the gas-phase ligand exchange SiH2I2 + AlCl3 → SiHClI2 + AlHCl2
functional: ωB97M-V//ωB97X-D3(BJ)
Eckart tunneling correction factor for the highest transition state at 100 °C: 1
Eckart tunneling correction factor for the highest transition state at 200 °C: 1
Eckart tunneling correction factor for the highest transition state at 300 °C: 1
Eckart tunneling correction factor for the highest transition state at 400 °C: 1